DFT results

Within r2SCAN, P21/c-phase HfO2 with 3.12% of cation sites La, 3.12% of cation sites Al and 1.56% of O sites vacant to compensate charge (relaxed lattice parameters and positions (zero stress), one Hf30LaAlO63 SQS, no configurational averaging) (remark: not checked against measurements) is found to have a shortest edge of the pseudocubic cell of 5.117 Å, a middle edge of the pseudocubic cell of 5.172 Å and a longest edge of the pseudocubic cell of 5.307 Å. loss of one Cl atom from adsorbed SiCl3F to the surface, forming SiCl2F* and Cl*, on Si-terminated WSi2(112) in the tetragonal phase was studied in harmonic transition-state theory on RPBE//rev-vdW-DF2 (remark: DFT didn't follow the whole path; the saddle is mainly another motion than the bond's breaking; the reactant is unbound in this method, so this means little), where its log10 of the forward rate constant in s⁻¹ (200 °C) equals 5.4, its log10 of the forward rate constant in s⁻¹ (300 °C) equals 6.6 and its log10 of the forward rate constant in s⁻¹ (400 °C) equals 7.4. Within RPBE//rev-vdW-DF2, SiN adsorbed on the (110) facet of Al3Ti with Al as the terminating layer (remark: the same calculation in rev-vdW-DF2 missed its lab check) is found to have a formation energy (against NH3(g), SiH4(g) and H2(g)) of -0.10 eV. Within r2SCAN, amorphous Cu50Zr50 with one added Ag atom (relaxed from the largest voids, site-averaged) (remark: this method missed its lab check; a learned potential made the glass; other atoms move most in some hops; single hops understate the barrier to diffusion) is found to have a barrier of the easiest single hop of 1.02 eV. Within r2SCAN, an O atom (bonded to 2 In and 2 Zn; 3.53 Å from the defect) at interstitial H (charge +1; as a hydroxyl; nearest metals In at 2.3 Å, In at 2.6 Å, Zn at 2.6 Å, In at 2.6 Å and In at 2.8 Å) in non-crystalline In–Ga–Zn oxide with [In]:[Ga]:[Zn] = 4:1:1 (remark: such values missed their lab check; a learned potential made the glass) is found to have a quadrupole coupling C_Q of ¹⁷O of -2.61 MHz and a field-gradient asymmetry η of 0.32. an MFM capacitor at V = 0 (film: Pca21 Hf0.5Zr0.5O2 (111), both electrodes: MoN (0001) with N termination) (film thickness 6 cation planes, chemically ordered alloy, NiAs-structured MoN strained in-plane to match the film, atomically sharp interfaces, single-domain state, P measured from cubic fluorite) was studied in PBEsol with a finer k-mesh on r²SCAN+rVV10 geometries (remark: the same calculation in HSE06 missed its lab check; the electrode is strained by up to 5.4%; an electrode reconstructed), where its electron barrier (interface that the polarization points away from) equals 2.65 eV, its electron barrier (interface that the polarization points toward) equals 2.42 eV, its hole barrier (interface that the polarization points away from) equals 1.36 eV and its hole barrier (interface that the polarization points toward) equals 1.58 eV. Within r²SCAN with semicore states, a Zn atom (bonded to 4 O at 1.88 to 2.13 Å) in amorphous ternary oxide containing gallium and zinc in a mole ratio of 1 to 1 (pristine, quenched model 1) (remark: such values missed their lab check; a learned potential made the glass) is found to have a quadrupole coupling C_Q of ⁶⁷Zn of 25.5 MHz. Within r²SCAN ΔSCF on r²SCAN+rVV10 geometries, a C atom (in C8H12Pt; bonded to H and 2 C, and to Ru of the surface; C-C 1.46 to 1.47 Å, C-surface Ru 2.33 Å) of reacted Pt(MeCp)Me3 (split into C8H12Pt (on Al and Ru), CH3 (on Al and Ru) and H (on Ru)) on clean (110) surface of RuAl (surface coverage 1.00 nm⁻²) (remark: its lab check passed, but had no case like this; other products may be lower) is found to have a core-level C 1s binding energy (from the Fermi level, calibrated to one measured line) of 283.66 eV. Within rev-vdW-DF2, the elementary step CH3CCHCH* → CH2CCHCH* + H* on the Si-terminated (011) surface of PtSi (axes b < a < c) (remark: not checked against measurements) is found to have a reaction energy (each species adsorbed separately) of -0.12 eV. individual Li atom on a substrate-free, vacancy-free h-BN single layer was studied in rev-vdW-DF2 on r²SCAN+rVV10 geometries (remark: not checked against measurements), where its barrier to pass through the sheet from where it lands equals 6.71 eV. Within HISS, the Pt_Ga defect in GaN (spin state with total moment 2 μB for defect charge -1 and 1 μB for defect charge -2) (remark: this method missed its lab check) is found to have a transition level above valence band (-1/-2) of 3.50 eV and a transition level below conduction band (-1/-2) of 0.55 eV. Within LAK on r²SCAN geometries, an O atom (bonded to 3 In at 2.05 to 2.11 Å) in non-crystalline In–Ga–Zn oxide with [In]:[Ga]:[Zn] = 2:1:1 (pristine, quenched model 3) (remark: such values missed their lab check; a learned potential made the glass) is found to have a quadrupole coupling C_Q of ¹⁷O of 4.91 MHz. Within DD-r²SCAN, Hf-site Tc in monoclinic HfO2 (P21/c, #14) (minimum-energy configuration at every charge state) (remark: not checked against measurements) is found to have a relaxation volume (charge 0) of -0.9 Å³. vacancy-compensated Zn-doped HfO2 (monoclinic, P21/c) with 9.38% Zn on cation sites and 4.69% vacancies on O sites (relaxed lattice parameters and positions (zero stress), one Hf29Zn3O61 SQS, no configurational averaging) was studied in r2SCAN, where its mean static permittivity (at fixed strain) equals 17.3, its lowest principal static permittivity (at fixed strain) equals 15.2, its middle principal static permittivity (at fixed strain) equals 18.3 and its highest principal static permittivity (at fixed strain) equals 18.5. The reaction [C2H5S]* + HfCl4 → Cl* + [C2H5S]HfCl3* at a full inhibitor layer of ethanethiol (bound by EtSH → C2H5S* + ½ H2; 6.1 per nm²), less one molecule per cell, on clean W(110) (1.48 nm² supercell) was studied in rev-vdW-DF2//r²SCAN+rVV10 (remark: not checked against measurements; the top may be a constrained point on the way into the layer), where its transition-state energy (relative to the separated reactants) equals 0.18 eV. Within ωB97X-D3(BJ), the transition state of the gas-phase reaction HfCpCl3 + SiH(OSiH3)3 → Hf(Si(OSiH3)3)Cl3 + CpH (singlet path; second reactant: a molecular model of a hydride; surface modeled: silica) (remark: another of the model's groups binds in the highest saddle, which may lie too low) is found to have a Hf-C distance (breaking bond) of 2.63 Å, a Hf-C Mayer bond order (breaking bond) of 0.95, a H-Si distance (breaking bond) of 2.61 Å, a H-Si Mayer bond order (breaking bond) of 0.00, a Hf-Si distance (forming bond) of 2.71 Å and a Hf-Si Mayer bond order (forming bond) of 0.96.